First-principles data

Calculations on a defect pair of an oxygen-for-carbon substitution and an oxygen-for-carbon substitution in 3C-carborundum with HSE06 hybrid DFT (remark: shallow levels aren't counted) yield a highest stable charge of 4 e and a lowest stable charge of 2 e. With HSE06 hybrid DFT, we obtain for a defect pair of an indium-for-gallium substitution and a cadmium-for-gallium substitution in gallium mononitride (remark: shallow levels aren't counted) a highest stable charge of 1 e and a lowest stable charge of -1 e. With HSE06 hybrid DFT, we obtain for a defect pair of a sulfur-for-oxygen substitution and a carbon-for-oxygen substitution in m-hafnium(IV) oxide (remark: the host may rearrange around C_O–S_O(+8); C_O–S_O(+8) may not be converged; a level of C_O–S_O may be missing; shallow levels aren't counted) a highest stable charge of 8 e. With HSE06 hybrid DFT, we obtain for a defect pair of a substitutional sulfur dopant and a substitutional arsenic dopant in elemental silicon (remark: shallow levels aren't counted) a highest stable charge of 1 e and a lowest stable charge of 0 e. With HSE06 hybrid DFT, we obtain for F on O's site next to a vacancy of In in bixbyite In2O3 [Ia-3] (remark: the host may rearrange around F_O–v_In(+2); shallow levels aren't counted) a highest stable charge of 2 e. With HSE06 hybrid DFT, we obtain for a defect pair of a lithium-for-zinc substitution and a copper-for-zinc substitution in zinc monoxide (remark: shallow levels aren't counted) a highest stable charge of 0 e and a lowest stable charge of -1 e.